gaseous SbH2(OSiMe3), name: dihydrido(trimethylsiloxo)antimony by B2GP-PLYP-D3(BJ)//ωB97X-D3(BJ) (remark: not checked against measurements) → ionisation energy (vertical) 9.49 eV, adiabatic ionization energy (cation is a weakly bound complex of fragments) 8.19 eV, adiabatic electron affinity EA_ad 0.24 eV, vertical detachment energy (VDE) of the anion 2.00 eV
gaseous Ni(CO)2(NCMe), name: (acetonitrile)dicarbonylnickel by PBE0-D3(BJ)//ωB97X-D3(BJ) (remark: not checked against measurements; the double hybrid and the other functionals disagree) → ionisation energy (vertical) 8.05 eV, adiabatic IP (cation undergoes rearrangement) 6.47 eV
gaseous RhCp(vtms)(CO), name: carbonyl(cyclopentadienyl)(vinyltrimethylsilane)rhodium by B2GP-PLYP-D3(BJ)//ωB97X-D3(BJ) (remark: not checked against measurements) → ionisation energy (vertical) 7.43 eV, adiabatic ionization energy 7.03 eV, adiabatic electron affinity EA_ad 0.28 eV, vertical detachment energy (VDE) of the anion 1.14 eV
gaseous Si(OMe)3(Me-amd), name: (N,N'-dimethylacetamidinato)trimethoxysilane by PBE0-D3(BJ)//ωB97X-D3(BJ) (remark: not checked against measurements) → ionisation energy (vertical) 7.88 eV, adiabatic ionization energy 7.39 eV
gaseous As(NEt2)2(OH), name: bis(diethylamino)(hydroxy)arsine by ωB97M-V//ωB97X-D3(BJ) (remark: not checked against measurements) → ionisation energy (vertical) 7.72 eV, adiabatic ionization energy 7.21 eV
gaseous YH(tBu)2, name: bis(tert-butyl)hydridoyttrium by r2SCAN-D4//ωB97X-D3(BJ) (remark: not checked against measurements) → ionisation energy (vertical) 6.81 eV, adiabatic IP (cation undergoes rearrangement) 6.24 eV, adiabatic electron affinity (anion optimises to a rearranged structure) 0.72 eV, VDE of the rearranged anion 0.86 eV
gaseous Co(NMe2)2, name: bis(dimethylamido)cobalt by CCSD(T)//ωB97X-D3(BJ) (remark: not checked against measurements) → ionisation energy (vertical) 6.98 eV
gaseous PtCp2, name: bis(cyclopentadienyl)platinum by ωB97M-V//ωB97X-D3(BJ) (remark: not checked against measurements) → ionisation energy (vertical) 6.83 eV, vertical EA 0.15 eV, adiabatic electron affinity (anion optimises to a rearranged structure) 1.09 eV, VDE of the rearranged anion 1.96 eV
gaseous CoEt(CO)4, name: tetracarbonyl(ethyl)cobalt by PBE0-D3(BJ)//ωB97X-D3(BJ) (remark: not checked against measurements; the double hybrid and the other functionals disagree) → ionisation energy (vertical) 8.27 eV, adiabatic ionization energy 7.50 eV, adiabatic electron affinity (anion optimises to a rearranged structure) 1.37 eV
gaseous MnCp(C2H4)(CO)2, name: dicarbonyl(cyclopentadienyl)(ethylene)manganese by r2SCAN-D4//ωB97X-D3(BJ) (remark: not checked against measurements) → ionisation energy (vertical) 7.37 eV, vertical electron detachment energy of the weakly bound anionic fragment complex 1.88 eV
gaseous V(NCO)4, name: tetrakis(isocyanato)vanadium by ωB97M-V//ωB97X-D3(BJ) (remark: not checked against measurements; far from the other functionals) → ionisation energy (vertical) 9.23 eV, adiabatic electron affinity EA_ad 4.39 eV, vertical detachment energy (VDE) of the anion 5.08 eV
gaseous As(OH)(OiPr)2, name: hydroxydiisopropoxyarsine by PBE0-D3(BJ)//ωB97X-D3(BJ) (remark: not checked against measurements) → ionisation energy (vertical) 9.38 eV, adiabatic ionization energy 8.69 eV, adiabatic electron affinity (AEA) with the anion as a loose complex of fragments 0.43 eV, vertical electron detachment energy of the weakly bound anionic fragment complex 1.85 eV
gaseous LaCl3(thf), name: trichloro(tetrahydrofuran)lanthanum by PBE0-D3(BJ)//ωB97X-D3(BJ) (remark: not checked against measurements) → ionisation energy (vertical) 10.01 eV, adiabatic ionization energy 9.27 eV, adiabatic electron affinity EA_ad 0.57 eV, vertical detachment energy (VDE) of the anion 1.14 eV
gaseous SnMe3(NSi2H6), name: (disilylamido)trimethyltin by CCSD(T)//ωB97X-D3(BJ) (remark: not checked against measurements) → ionisation energy (vertical) 8.98 eV, adiabatic ionization energy 8.42 eV
gaseous ScCl2(NHtBu), name: (tert-butylamido)dichloroscandium by r2SCAN-D4//ωB97X-D3(BJ) (remark: not checked against measurements) → ionisation energy (vertical) 8.91 eV, adiabatic IP (cation undergoes rearrangement) 8.06 eV, vertical EA 0.95 eV, adiabatic electron affinity EA_ad 1.16 eV, vertical detachment energy (VDE) of the anion 1.35 eV
gaseous Sb(NEtMe)2(OH), name: bis(ethylmethylamido)(hydroxo)antimony by r2SCAN-D4//ωB97X-D3(BJ) (remark: not checked against measurements) → ionisation energy (vertical) 7.32 eV, adiabatic ionization energy 6.83 eV